{"formula": "S_Ru in the outermost atomic layer of Ru(0001)", "xc": "rev-vdW-DF2", "remark": "this method missed its lab check on pure metals", "E_f(S_Ru) referenced to H2S(g) − H2(g) and solid Ru [eV]": -0.71, "energy change on moving the impurity to this site from an equivalent site 4.2 Å below the surface [eV]": -2.51}
{"formula": "low-density non-crystalline InGaZnO4 (mass density 5.53 g/cm³)", "case": "O atom (neighbours Ga at 1.83 Å (which has 4 O), Zn at 1.93 Å (4 O), Zn at 1.95 Å (4 O); H at 2.14 Å; 2.14 Å from the defect) at interstitial H (charge 0; as H on metal; nearest metals Zn at 1.8 Å, In at 2.4 Å, Zn at 2.5 Å, In at 2.9 Å and Ga at 3.2 Å)", "xc": "HSE06 on r2SCAN geometries", "remark": "a learned potential made the glass; this form is never the stable one in HSE06", "local s spin magnetization inside the PAW sphere [electrons]": 0.010, "l = 1 projected spin population in the atom's PAW augmentation sphere [electrons]": 0.165}
{"formula": "clean Si(001)-2×1 whose outermost atomic layer is Ge", "case": "reaction Ge2H6(g) → GeH3* + GeH3* (dissociative adsorption; the two halves go to facing atoms of two dimer rows) at whichever two nearby dimer atoms give the lowest path (bare Ge and bare Ge), 2.36 nm² cell", "xc": "r2SCAN+rVV10", "remark": "this method missed its lab check on barriers", "activation energy from the adsorbed state [eV]": 0.63, "ETS − E(separated reactants) [eV]": 0.00, "reverse barrier height Eb,rev [eV]": 1.49, "Ea,overall (largest energy increase from any state to a later one) [eV]": 0.63}
{"formula": "Au2TiAl", "sg": "Fm-3m", "case": "(001) top surface, current in that plane and perpendicular to [110], single crystal with fully diffuse surfaces", "xc": "RPBE + a Boltzmann size-effect model", "remark": "not checked against measurements; its bulk resistivity comes from a calculation that missed its lab check; the lattice has imaginary phonons at 295 K in one or more functionals", "ρ_film (5 nm, 295 K) [micro-ohm cm]": 63.0, "ρ_film (10 nm, 295 K) [micro-ohm cm]": 57.0, "ρ_film (20 nm, 295 K) [micro-ohm cm]": 54.1}
{"formula": "rhenium-doped 2H-MoSe2 (P63/mmc) at a doping concentration of 2.0×10²¹ cm⁻³ (12.5% of Mo sites)", "case": "bulk layered crystal, periodic array of neutral dopants, at the undoped r2SCAN+rVV10 lattice, no spin-orbit coupling", "xc": "r2SCAN on r2SCAN+rVV10 geometries", "remark": "not checked against measurements", "number of free electrons per dopant atom": 1}
{"formula": "Si substituting for Ti at the metastable form of the coincidence interface of C54 TiSi2(001) with N-terminated TiN(111)", "case": "substituting on the most open Ti site, one antisite atom per 1.38 nm², matched at 7:19 surface cells, rotated by 4.2°, TiN strained by -3.1% and -3.6%, with a the shortest axis and c the longest", "xc": "DFT-r2SCAN", "remark": "not checked against measurements; an idealized interface, with no sites tried inside the TiN; the clean interface may be only metastable", "solute segregation energy, referenced to a substitutional site in bulk TiSi2 (negative values favour segregation) [eV]": -1.83}
{"formula": "am-SiO2 with a surface OH concentration of 4.1 per nm²", "case": "F atom (in FXe; bonded to Xe) of reacted XeF2 (split into FXe (on O) and F (on Si)), coverage 0.69 per nm²", "xc": "r2SCAN ΔSCF on r2SCAN+rVV10 geometries", "remark": "not checked against measurements; one small patch, and a learned potential made the glass; the surface is metastable, as it has a lower form; other products may be lower", "ΔBE_initial(F 1s) vs. F bonded to Xe in XeF2(g) [eV]": -0.15}
{"formula": "unmodified WO3(001) in the monoclinic phase", "case": "ordered monolayer of the carboxylic acid C13H26O2 (R-COOH → RCOO* + H*, R = dodecyl, H* on a surface anion), 3.69 molecules per nm², 2 per cell", "xc": "r2SCAN+rVV10 on rev-vdW-DF2 geometries", "remark": "not checked against measurements; protons moved, so the layer isn't quite the equation's product", "SAM formation energy per molecule vs the unfunctionalized surface and gas-phase precursor (negative if exothermic) [eV]": -2.32}
{"formula": "the reaction CH2NH2* → CH2* + NH2* on Al-terminated RuAl(100)", "xc": "r2SCAN+rVV10//rev-vdW-DF2", "remark": "the same calculation in rev-vdW-DF2 missed its lab check; a stray imaginary mode, so a lower structure may lie near", "barrier height from the adsorbed reactant to the transition state [eV]": 1.44}
{"formula": "the gas-phase ion-pair formation e⁻ + ZrF4(thf) → ZrF4⁻ + THF⁺ + e⁻", "case": "thf: tetrahydrofuran", "xc": "PBE0-D3(BJ)//ωB97X-D3(BJ)", "remark": "not checked against measurements", "thermochemical onset at 0 K [eV]": 9.41}
{"formula": "the aqueous cleavage of the Si-N bond of Si(CH2SiH3)(OH)2-NHSiH3 (a cluster model of SiCN) by HF with H3O⁺", "case": "3 further explicit waters, etchant at 1 mol/L, its parts already together, associative path", "xc": "ωB97M-V/SMD//B3LYP-D4", "remark": "this method missed its lab check; ωB97M-V's Si-N barriers are far below those from measured etch rates", "free energy of activation ΔG_act (25 °C, max. rise from reactants or any prior minimum) [kJ mol⁻¹]": 23.2, "log₁₀(k_TST/s⁻¹) per bond (25 °C, [preassociated etchant] = 1 M)": 8.7}
{"formula": "surface reaction SiI3CH3(ad) → CH3(ad) + SiI3(ad) on Si-terminated TiSi2(021) (C49 phase, axis order a < c < b)", "xc": "rev-vdW-DF2", "remark": "not checked against measurements; the surface itself rearranges; an adsorbate has partly split", "energy of reaction with all species adsorbed separately [eV]": -1.06}
{"formula": "amorphous Al2O3 film surface with an areal OH density of 7.2/nm²", "case": "reaction imidazole → N2C3H3* + H* (by N-H scission), 1.11 nm² cell, gas at 10 Pa", "xc": "transition-state theory on ωB97M-V//r2SCAN+rVV10", "remark": "r2SCAN+rVV10 missed its lab check on sticking probabilities; one patch of a glass that a learned potential made; the slab has a lower form; with estimated vibrations", "log k (base 10, k in s⁻¹) for the surface reaction from the adsorbed state at 250 °C": -5.1}
{"formula": "BHOCH(CH2N(CH3)2)(CH3) adsorbed on Ni(111)", "xc": "rev-vdW-DF2", "nearest-neighbour B_ads–Ni_surf distance [Å]": 1.99, "nearest-neighbour H_ads–Ni_surf distance [Å]": 1.57, "nearest-neighbour N_ads–Ni_surf distance [Å]": 2.19, "r(B–H) within the adsorbate [Å]": 1.39, "r(B–O) within the adsorbate [Å]": 1.38, "r(O–C) within the adsorbate [Å]": 1.44}
{"formula": "non-crystalline Si3N4 with 4.3 surface NH2 and 4.3 surface NH per square nanometer", "case": "reaction N-H* + MoCl5 → N-MoCl4* + HCl at a full inhibitor layer of methanesulfonic acid (bound by MeSO3H + NH2* → CH3SO3* + NH3; 3.4 per nm²), less one molecule per cell,, 1.16 nm² cell, gas at 10 Pa", "xc": "transition-state theory on HSE06-D3(BJ)//r2SCAN+rVV10", "remark": "not checked against measurements; its edge-sharing tetrahedra may be unusually reactive; one patch of a glass that a learned potential made; the slab has a lower form; with estimated vibrations", "Arrhenius parameter Ea for the rate constant from the adsorbed state at 400 °C [eV]": 0.50, "log k (base 10, k in s⁻¹) for the surface reaction from the adsorbed state at 400 °C": 9.4, "log10 kr (reverse reaction, kr in s⁻¹) at 400 °C": 9.1, "Ea for desorption of the gaseous product (Arrhenius, 400 °C) [eV]": 1.15, "log10 of the desorption rate constant of the gaseous product in s⁻¹ at 400 °C": 7.4, "log10 of the probability of reaction per gas-surface collision at 400 °C": -2.3}
{"formula": "lanthanum-doped tetragonal Hf0.5Zr0.5O2 (space group P42/nmc) with La on 12.5% of its cation sites and compensating vacancies on 3.12% of its O sites", "case": "clamped to the polar phase's (001) plane at +2% biaxial strain, in its own lowest orientation, one quasi-random Hf14Zr14La4O62 cell", "xc": "DFT (LDA)", "remark": "not checked against measurements; the tetragonal cell is distorted, and is tetragonal only on average", "direction-averaged optical permittivity": 5.23}
{"formula": "scandium trialuminide", "sg": "Pm-3m, No. 221", "case": "Zn-on-Sc substitution", "xc": "PBEsol on r2SCAN geometries", "remark": "not checked against measurements", "E_sol(Zn), μ_Zn = E_bulk(Zn), μ_Sc = E_bulk(Sc) [eV]": 2.75}
{"formula": "gaseous WF3(NH2)", "case": "name: amidotrifluorotungsten", "xc": "r2SCAN-D4//ωB97X-D3(BJ)", "remark": "not checked against measurements", "VIE [eV]": 8.63, "adiabatic ionization energy [eV]": 7.54, "vertical electron affinity EA_v [eV]": 0.93, "EA_ad [eV]": 1.24, "first VDE of the corresponding monoanion [eV]": 1.47}
{"formula": "amorphous In-Ga-Zn oxide (In:Ga:Zn = 1:3:6)", "case": "O atom (bonded to 3 Ga; 3.34 Å from the defect) at interstitial H (charge +1; as a hydroxyl; nearest metals Zn at 2.4 Å, Ga at 2.4 Å, Ga at 2.5 Å, Ga at 2.5 Å and Zn at 2.6 Å)", "xc": "HSE06 on r2SCAN geometries", "remark": "such values missed their lab check; a learned potential made the glass; includes a lasting rearrangement of the glass", "nuclear quadrupole coupling constant C_Q of ¹⁷O [MHz]": 6.22}
{"formula": "manganese–tin neutral-atom pair in isolation", "case": "lowest electronic state found, spin-unrestricted", "xc": "scalar-relativistic r2SCAN", "Nα − Nβ at R = 0.3 Å": 1, "Nα − Nβ at R = 0.35 Å": 1, "Nα − Nβ at R = 0.4 Å": 1, "Nα − Nβ at R = 0.5 Å": 1, "Nα − Nβ at R = 0.6 Å": 1, "Nα − Nβ at R = 0.7 Å": 1}
{"formula": "aqueous-phase reaction in which peroxyacetic acid oxidizes the Ge-Ge bond of the germanium model cluster GeH(GeH3)(OH)-GeH3", "case": "3 further explicit waters, etchant at 1 mol/L, multistep oxidation", "xc": "ωB97M-V/SMD//B3LYP-D4", "remark": "this method missed its lab check", "electronic energy of the reactant complex relative to the isolated reactants [kJ mol⁻¹]": -42.0, "electronic energy of the first saddle point (Ge–O bond making with 2 H transfers) relative to the separated-reactant asymptote [kJ mol⁻¹]": 22.0, "first-intermediate (adduct) electronic energy relative to the free reactants [kJ mol⁻¹]": 20.9, "electronic energy of TS2 (2 H transfers) relative to the separated reactants [kJ mol⁻¹]": 21.6, "E_elec rel. to isolated reactants (2nd intermediate, adduct) [kJ mol⁻¹]": -37.3, "electronic energy of the exit-channel complex relative to the separated-reactant asymptote [kJ mol⁻¹]": -424.1}
{"formula": "3-cation-layer free-standing (11-20) slab of hexagonal wurtzite GaN (P63mc)", "case": "bare", "xc": "r2SCAN+rVV10", "remark": "not checked against measurements", "surface stress along the 5.19 Å cell edge (tensile positive) [N/m]": -0.22, "surface stress f⊥ (perpendicular to the 5.19 Å cell edge, positive for tension) [N/m]": 0.09, "magnitude of the shear component of the surface stress along the 5.19 Å axis [N/m]": 0.00}
{"formula": "CNH(ads) → CN(ads) + H(ads) on Si-terminated IrSi(011) (axes b < a < c)", "xc": "harmonic transition-state theory on RPBE//rev-vdW-DF2", "log₁₀ of the forward rate constant kf (s⁻¹) at 200 °C": 0.9, "log₁₀ of the forward rate constant kf (s⁻¹) at 300 °C": 3.0, "log₁₀ of the forward rate constant kf (s⁻¹) at 400 °C": 4.6, "log10(k_rev/s⁻¹) at 300 °C, per site at unit coverages": 4.5}
{"formula": "cadmium telluride", "sg": "F-43m, No. 216", "case": "(111) ISF, under 3% tensile strain along the plane's normal, counting the work against that constant stress, repeated every 43 Å", "xc": "DFT-r2SCAN", "remark": "not checked against measurements; a shift away from the gap comes only from the repetition", "calculated band gap reduction [eV]": -0.004, "ΔEv relative to the perfect crystal [eV]": 0.003, "conduction band offset relative to the perfect crystal (positive upward) [eV]": 0.007}